DFT results

Within r²SCAN, a (10-1) slab of AlMo3O8 (P-1, No. 2) is found to have a work function φ of 4.53 eV.

A (111) slab of ScSbTe (P4/nmm, No. 129) was studied in r2SCAN+rVV10, where its work function φ equals 4.44 eV.

Within r²SCAN, a (100) slab of Pd4S (P-42_1c, No. 114) is found to have a work function φ of 5.11 eV.

A (001) slab of ScGa2 (Imma, No. 74) was studied in r²SCAN, where its work function φ equals 3.27 eV.

Within r²SCAN, a (01-13) slab of Hf3TaBe4Ge4 (P-3m1, No. 164) is found to have a work function φ of 4.37 eV.

A (001) slab of NbSiSe (P4/nmm, No. 129) was studied in r²SCAN, where its work function φ equals 4.63 eV.

Within r²SCAN, a (001) slab of Li3Mn4As4 (P-42m, No. 111) is found to have a work function φ of 4.02 eV.

Within DFT-LDA, a (101) slab of BaPt2B2 (I4/mmm, No. 139) is found to have a work function φ of 4.69 eV.

A (20-21) slab of ZrTi2 (P6/mmm, No. 191) was studied in r²SCAN, where its work function φ equals 3.20 eV.

Within r2SCAN+rVV10, a (110) slab of Ca3AgHgN3 (I4mm, No. 107) is found to have a work function φ of 3.54 eV.

A (110) slab of Ta2NbRh (Fm-3m, No. 225) was studied in r²SCAN, where its work function φ equals 4.54 eV.

A (10-1) slab of Sc6N5 (C2/m, No. 12) was studied in r²SCAN, where its work function φ equals 2.50 eV.